Simulation summary

MnPdNi2 (I-4m2) was studied in DFT-PBEsol (remark: not the ground state), where its density equals 9.586 g/cm³, its mean distance to the nearest neighbour equals 2.575 Å, its lattice constant a equals 3.642 Å, its lattice constant c equals 7.282 Å and its mean distance from Pd to its 12 nearest neighbours equals 2.575 Å.
Within AM05, CrMoNi<sub>6</sub> (P2<sub>1</sub>/m, no. 11) (2/2 SL) (remark: not the ground state) is found to have a theoretical band gap of 0.00 eV.
A sheet of HfSeTe was studied in PBE+D3(BJ), where its formation energy equals -0.95 eV/atom.
Within RPBE, BiScO3 (R3c) (remark: doubtful: it includes the strain energy of another functional's geometry) is found to have a formation energy of -2.18 eV/atom.
Within PET-OMat-S (machine-learned potential), Pb<sub>4</sub>S<sub>2</sub>SeTe (Pm, no. 6) is found to have a formation energy of -0.48 eV/atom.
A sheet of MoTe2 (two layers, turned 180°, Te over Mo) was studied in HSE06@PBE, where its theoretical band gap equals 1.38 eV.
zinc blende GaN (F-43m, no. 216) was studied in DFT-PBEsol, where its electron effective mass equals 0.16 m_e. In the lab, GaN (F-43m) shows an electron mass of 0.15 m_e (zincblende, band edge).
ferroelectric LiNbO<sub>3</sub> (R3c, no. 161) was studied in HSE06@PBE, where its theoretical band gap equals 5.45 eV. In experiments on it, the band gap is 4.19 eV (ultraviolet reflectivity).